Calculated properties

| crystal | symmetry | case | theory | result |
|---|---|---|---|---|
| BaPrAlO$_{4}$ | Cmcm, no. 63 | - | HSE06 | calculated bandgap 3.75 eV |
| Hf$_{2}$Rh$_{2}$Zn | Immm, no. 71 | - | vdW-DF-cx | density of states N(E) averaged over approximately E$_{F}$ ± 0.2 eV 0.721 states/eV per atom |
| Si$_{4}$CGe$_{3}$ | P3m1, no. 156 | - | HSE06 | calculated bandgap 0.00 eV |
| MgLaNi$_{2}$In$_{2}$ | P$\bar{3}$m1, no. 164 | - | PBEsol | formation energy from the elements -0.30 eV per atom |
| Ge$_{6}$Se$_{5}$Te | C2/m, no. 12 | - | BEEF-vdW | V/N 25.3 Å³/atom |
| Sr3Bi2Se6 | R-3m | -1.2% uniaxial strain along [1-100] | r2SCAN+D3(BJ) | a-axis length 4.262 Å; c-axis length 61.68 Å; mass density 5.886 g cm⁻³; average nearest-neighbor distance 2.999 Å; shortest bond length from Se to its first coordination sphere 2.866 Å; largest Se–ligand distance in the first coordination shell 3.127 Å |
| K$_{2}$TeCl$_{4}$Br$_{2}$ | I4/mmm, no. 139 | - | vdW-DF3-opt1 | calculated lowest direct band-gap energy E$_{dir}$ 2.367 eV |
| CaSnO$_{3}$ | P4/mbm, no. 127 | - | PBEsol | median energy of optical excitations 8.004 eV |